DFT results

* Hf monomer at an A step, the kind with square microfacets, on Hf(0001): GGA-PBEsol (remark: the same calculation in r2SCAN+rVV10 missed its lab check on barriers; the search for paths was incomplete) hopping barrier on the upper terrace 0.033 eV, hopping barrier along the step's foot 0.689 eV, barrier for descending the step by a hop, from its upper edge 1.784 eV, Ehrlich-Schwoebel barrier by a hop (descent saddle less terrace saddle) 1.685 eV, barrier for descending the step by exchange, from its upper edge 0.592 eV, Ehrlich-Schwoebel barrier by exchange (descent saddle less terrace saddle) 0.494 eV
* product complex of the gas-phase silylation Mo(CH2CHCH2)Cp(CO)2 + SiHCl3 → Mo(SiCl3)Cp(CO)2 + CH3CHCH2, singlet: ωB97X-D3(BJ) entropy at 298 K and 1 bar relative to the separated reactants -182.0 J/(mol K), C-Si distance (shorter additional bond between the two reactants) 2.56 Å, C-Si Mayer bond order (shorter additional bond between the two reactants) 0.17, C-Si distance (longer additional bond between the two reactants) 2.64 Å, C-Si Mayer bond order (longer additional bond between the two reactants) 0.13, total Hirshfeld charge on the first reactant's atoms 0.19 e
* amorphous oxide with a metal composition of In:Ga:Zn = 3:1:1, Zn atom (bonded to 4 O; 3.86 Å from the defect) at an O vacancy holding one H (charge +1; as H on metal; the missing O was bonded to 2 In and 2 Zn; nearest metals Zn at 1.9 Å, Zn at 1.9 Å, In at 2.1 Å, In at 2.5 Å and Zn at 3.7 Å): LAK on r2SCAN geometries (remark: such values missed their lab check; a learned potential made the glass) quadrupole coupling C_Q of ⁶⁷Zn 20.5 MHz
* Sn at the Σ5 (310)[001] symmetric tilt grain boundary in bcc W, substituting for W, 1.26 solute atoms per nm²: r²SCAN shortest Sn-W distance 2.72 Å, Bader charge of the Sn solute -0.06 e, expansion normal to the boundary, relative to the clean one 0.05 Å
* shorted capacitor of tetragonal (P4mm) BaTiO3 (001) between Ru(0001) electrodes, 11 cation planes thick, ending in BaO, hcp Ru strained to fit the film, single domain: r2SCAN+rVV10 (remark: not checked against measurements; an interface reacted) out-of-plane polarization in the film's middle as a share of the bulk's 104 %
* ZrO2(-111) (monoclinic phase, bare surface), etch step *ZrF + HF(g) → *ZrF-F + H (on 1 O), where F is shared with Zr (HF splitting its H-F bond; once the site has reacted with 1 HF), 1.33 nm² cell: RPBE//r2SCAN+rVV10 (remark: not checked against measurements; a higher saddle may lie on the way; the saddle covers only a later part of the step) activation barrier (from the start of the path) 0.16 eV, transition-state energy (relative to the separated reactants) -0.81 eV, overall barrier (largest rise from any state to a later one) 0.19 eV
* the reaction CH3NN* → CH2NN* + H* on Pt(111): harmonic transition-state theory on rev-vdW-DF2 (remark: this method missed its lab check on barriers) log10 of the forward rate constant in s⁻¹ (200 °C) 2.2, log10 of the forward rate constant in s⁻¹ (300 °C) 4.0, log10 of the forward rate constant in s⁻¹ (400 °C) 5.2, log10 of the backward rate constant in s⁻¹ (300 °C, per site at unit coverages) 4.5
* ScF3(100) at its sixfold site, reaction Sc* + 3 F* + 2 HBr(g) → Sc vacancy + ScFBr2(g) + 2 HF(g) at a top Sc atom (originally bonded to 6 F), 1.62 nm² cell: ωB97M-V//r2SCAN+rVV10 (remark: r2SCAN+rVV10 missed its lab check on which materials etch; includes a rearrangement of the surface; the vacancy's form may be peculiar to r2SCAN+rVV10) overall reaction energy per atom removed 4.78 eV
* self-trapped holes (a peroxide at charge +2) in amorphous In-Ga-Zn oxide (In:Ga:Zn = 5:1:3): DD-PBE0 (remark: a learned potential made the glass; not checked against measurements, and a related check on crystals missed) standard deviation over sites at the top of the valence band of the transition level above valence band (+2/0) 0.14 eV
* BPSG (Si28B6P4O75 model, Si:B:P = 14:3:2), reaction B-O + CH3OH → B-OCH3 + H-O of one molecule with one B-O bond, at the bond with the lowest transition state found: r2SCAN on r2SCAN+rVV10 geometries (remark: barely checked against measurements; the glass is a bond-switching model; probably about 0.2 eV too low, to judge by coupled cluster on molecules) activation barrier (from the molecule's lowest state beside the bond) 0.98 eV
* ZnSnO3 (amorphous), reaction Sn-O + H2 → Sn-H + H-O of one molecule with one Sn-O bond, at one 2.09 Å bond picked as typical, with the attacked Sn bonded to 6 O, and the leaving O to 2 Sn and 1 Zn at angles of 98° and 108° to the bond: rev-vdW-DF2 on r2SCAN+rVV10 geometries (remark: barely checked against measurements; a learned potential made the glass; other bonds change too; probably about 0.2 eV too low, to judge by coupled cluster on molecules; the search is unsure in glasses with a metal; reducing the cations instead may be far more favourable) transition-state energy (relative to the free gas and the empty glass) 2.04 eV, activation barrier (from the molecule's lowest state beside the bond) 1.19 eV
* Rh(cyclo[CCHCHCHCH])(cod)* → Rh(cod)* + cyclo[CCHCHCHCH]* on Rh(100), cod: 1,5-cyclooctadiene: r2SCAN+rVV10//rev-vdW-DF2 (remark: this method puts whole depositions too far uphill; an adsorbate's ring lies on the surface, and has nearly left its metal) reaction energy (each species adsorbed separately) 0.62 eV